{"compound": "HfZrO4 (HZO)", "space_group": "Pc", "system": "S_O center, polar orthorhombic phase, Hf and Zr in alternate (001) planes, charge +3, spin 1/2, on the O site with 2 Hf and 1 Zr at a mean 2.11 Å, about C1 symmetry, nucleus: Hf with 6 O at 1.97 to 2.31 Å and 1 S at 2.51 Å, 2.51 Å from the atom with the most spin", "method": "PBEsol on HSE06 geometries", "remark": "this charge is never the stable one", "Voronoi spin population of the atom [electrons]": 0.091}
{"compound": "monoclinic hafnium oxide", "system": "(W_Hf + La_Hf) complex, charge 0, spin 1/2, about C1 symmetry, nucleus: Hf with 7 O at 2.04 to 2.39 Å, 3.47 Å from the atom with the most spin", "method": "DD-PBE0 on HSE06 geometries", "Voronoi spin population of the atom [electrons]": 0.006}
{"compound": "diamond-cubic germanium", "space_group": "Fd-3m", "system": "Cu_Ge center, at the measured lattice, charge -2, spin 1/2, about Cs symmetry, nucleus: Ge with 4 Ge at 2.45 to 2.46 Å, 2.46 Å from the atom with the most spin, mean of 2 alike", "method": "DD-PBE0 on HSE06 geometries", "remark": "probably depends on the cell's size; sensitive to the k-mesh", "Voronoi spin population of the atom [electrons]": 0.028}
{"compound": "4H-silicon carbide", "system": "(Mg_Si + As_Si) complex, 4H polytype, charge 0, spin 1/2, on the quasi-cubic site of Si and the quasi-cubic site of Si, about C1 symmetry, nucleus: Si with 4 C at 1.87 to 1.89 Å, 1.87 Å from the atom with the most spin", "method": "DD-PBE0 on HSE06 geometries", "Voronoi spin population of the atom [electrons]": 0.007}
{"compound": "zinc-blende indium phosphide", "space_group": "F-43m", "system": "(O_P + N_P) complex, charge 0, spin 1/2, about Cs symmetry, nucleus: P with 4 In at 2.55 to 2.63 Å, 2.63 Å from the atom with the most spin, mean of 2 alike", "method": "DD-PBE0 on HSE06 geometries", "Voronoi spin population of the atom [electrons]": 0.069}
{"compound": "rutile SnO2", "space_group": "P42/mnm", "system": "Cr on Sn's site, charge +1, spin 1/2, about D2h symmetry, nucleus: Sn with 6 O at 2.06 to 2.09 Å, 5.87 Å from the atom with the most spin, mean of 4 alike", "method": "DD-PBE0 on HSE06 geometries", "remark": "the ground state is unsure", "Voronoi spin population of the atom [electrons]": 0.000}
{"compound": "zinc-blende SiGe", "space_group": "F-43m", "system": "Mn_i center, an ordered alloy, charge +1, spin 2, about C3v symmetry, nucleus: Ge with 4 Si at 2.39 to 2.40 Å, 4.9 Å from the atom with the most spin, mean of 3 alike", "method": "PBEsol on HSE06 geometries", "Voronoi spin population of the atom [electrons]": 0.022}
{"compound": "zircon (ZrSiO4)", "system": "(V_O + V_O) complex, charge +1, spin 1/2, about C2v symmetry, nucleus: Si with 2 O at 1.65 Å, with the most spin", "method": "DD-PBE0 on HSE06 geometries", "Voronoi spin population of the atom [electrons]": 0.361}
{"compound": "wurtzite gallium nitride", "space_group": "P63mc", "system": "(Sn_Ga + Fe_Ga) complex, charge +1, spin 5/2, about Cs symmetry, nucleus: Fe with 4 N at 1.95 to 1.99 Å, part of the defect and with the most spin", "method": "DD-PBE0 on HSE06 geometries", "Voronoi spin population of the atom [electrons]": 4.064}
{"compound": "zinc-blende gallium arsenide", "system": "(V_As + C_As) complex, charge +1, spin 1/2, about Cs symmetry, nucleus: Ga with 1 C at 1.98 Å and 2 As at 2.46 Å, 4.74 Å from the atom with the most spin", "method": "hybrid DFT (HSE06)", "remark": "this charge is never the stable one", "Voronoi spin population of the atom [electrons]": 0.035, "l = 0 projected spin population in the atom's PAW sphere [electrons]": 0.002, "spin-up minus spin-down p occupation in the atom's PAW sphere [electrons]": 0.009}
{"compound": "c-silicon", "system": "(Te_Si + Pt_Si) complex, charge +1, spin 1/2, about Cs symmetry, nucleus: Si with 4 Si at 2.34 to 2.36 Å, 5.92 Å from the atom with the most spin", "method": "hybrid DFT (HSE06)", "Voronoi spin population of the atom [electrons]": 0.015, "l = 0 projected spin population in the atom's PAW sphere [electrons]": 0.001, "spin-up minus spin-down p occupation in the atom's PAW sphere [electrons]": 0.006}
{"compound": "zincite (ZnO)", "system": "Tc on Zn's site, charge +2, spin 1/2, about Cs symmetry, nucleus: Tc with 5 O at 1.84 to 2.15 Å, part of the defect and with the most spin", "method": "PBEsol on HSE06 geometries", "remark": "the ground state is unsure", "Voronoi spin population of the atom [electrons]": 0.809}